Calculated properties

| formula | symmetry | case | functional | density of states within about 0.2 eV of the Fermi level [states/eV per atom] | mean Fermi velocity [10⁵ m/s] | spin polarisation near the Fermi level [%] | largest spin moment on one atom [μB] |
|---|---|---|---|---|---|---|---|
| RuFe | No. 65 | 8 GPa | PBEsol | 1.276 | 3.691 | 1.76 | 2.646 |